DFT results

Crystal & Space group & System & Method & Formation energy [eV/atom] \\
\hline
Sr$_6$SiGeN$_6$ & R3 & - & GGA-PBEsol & -0.86 \\
Bi$_3$Sc$_2$SbTe$_9$ & Cm & - & r2SCAN+D3(BJ) & -0.63 \\
Cu2Al2TeSeS2 & No. 1 & - & GGA-PBEsol & -0.61 \\
Ru$_4$IrRhCo$_8$ & Pm, #6 & - & GGA-PBEsol & 0.15 \\
La$_3$N$_2$S & P-3m1 & - & r2SCAN+SOC & -1.86 \\
PbHgNaSb & F-43m & - & HSE & -0.18 \\
Nb$_3$TaTi$_3$C$_7$ & R3m & - & HSE & -0.87 \\
InSbTe$_2$ & P2$_1$/m & nanosheet, 1L nanosheet & rVV10 & -0.07 \\